Simulation summary

Crystal	Symmetry	Theory	Remark	Bulk modulus B0 [GPa]
tetragonal RhCu7	P4/mmm, No. 123	PET-OMAD-S (machine-learned potential)	-	164
BaLuPd2Ga2	P-3m1	HSE	-	62
cubic YPtPdIn	F-43m, No. 216	GGA-PBEsol	-	130
monoclinic PbC2Si5	Cm, No. 8	PET-MAD-S 1.6 (machine-learned potential)	doubtful: it relaxed to a cell whose proportions differ from the given one's by over 8%	105
cubic IrGaGe	F-43m, No. 216	HSE	-	153
monoclinic Ba2LaTaO6	C2/m, No. 12	GGA-PBEsol	-	132
hexagonal TaRhPt	P6_3/mmc, No. 194	HSE	-	278
Ta2CrMn2Co	C2/m	r²SCAN	-	269
CrB-type zirconium monosilicide	-	GGA-PBEsol	-	152
tetragonal BaAlGa2Si	I4mm, No. 107	HSE	-	58
HfNb3C4	Cmmm	HISS	-	326
cubic ZrZnCuIn	F-43m, No. 216	PET-MAD-S 1.6 (machine-learned potential)	-	98
orthorhombic TaRu5	Cmmm, No. 65	MACE-MPA-0 (machine-learned potential)	-	276
Ba5SrZrO8	Immm	rigid-ion Morse (force field)	-	59
hexagonal CuZn2Al6	P-62m, No. 189	MACE-MPA-0 (machine-learned potential)	-	43
tetragonal LaYAgAl	P4mm, No. 99	GGA-PBEsol	-	62
cubic Sr4Ag	Pm-3m, No. 221	GGA-PBEsol	-	18
cubic Nb3Hg	Pm-3n, No. 223	GGA-PBEsol	-	179
trigonal Ta3TiC2Sn2	P3m1, No. 156	PET-OMAD-S (machine-learned potential)	-	163
rhombohedral In4Ga3Sb3As4	R3m, No. 160	PET-OMAD-S (machine-learned potential)	-	49
tetragonal CaZn2Cu4	I4/mmm, No. 139	GGA-PBEsol	-	99
rhombohedral Hg2Zn3Se4Te	R3m, No. 160	GGA-PBEsol	-	55
chalcopyrite CuBS2	-	GGA-PBEsol	-	128
ScPdCu2Ni2	Imm2	PET-OMat-S (machine-learned potential)	-	148
orthorhombic Ag2FePbS4	Fmm2, No. 42	r²SCAN	-	51
monoclinic Cd5HgSe2Te4	C2, No. 5	GGA-PBEsol	-	44
tetragonal Cd4Zn2Al	I4/mmm, No. 139	GGA-PBEsol	-	57
rhombohedral CuScAl4O8	R3m, No. 160	HSEsol	-	202
CoAu5	Cmmm	GGA-PBEsol	not the ground state	172
cubic Be4Te3O	P-43m, No. 215	GGA-PBEsol	-	78
monoclinic Ta4P4TeSe3	C2, No. 5	PET-MAD-S 1.6 (machine-learned potential)	-	108
orthorhombic B2NP	Pmn2_1, No. 31	PET-OMat-S (machine-learned potential)	-	224